First-principles data

CdF7K3 [Cm] / r2SCAN shifted to the HSE06 gap / calculated offset of the absorption onset above the band gap: 0.03 eV / photon energy hν at the 10 per micron onset of direct absorption: 4.67 eV / 589 nm absorption coefficient due to k-conserving transitions: 0.00 per μm / ideal PCE at 0.5 μm absorber thickness (direct transitions only): 3.7 %
FePd4Pt3 [Pmmn] / r²SCAN / ωp: 3.92 eV / square root of the mean-square Fermi velocity: 3.38 ×10⁵ m/s / ρ0λ product: 13.5 ×10⁻¹⁶ Ω m² / ωp,min: 3.83 eV / largest intraband plasma frequency: 4.09 eV / ρλ along the most favorable axis: 12.0 ×10⁻¹⁶ Ω m²
Pd6BiTe [P4/mmm] / r²SCAN / mean Bader atomic volume of palladium: 16.3 Å³ / mean Bader atomic volume of bismuth: 18.5 Å³ / mean Bader atomic volume of tellurium: 20.0 Å³
AgBa2NaO4 [P4/mmm] / HSE06 / calculated Eg: 2.38 eV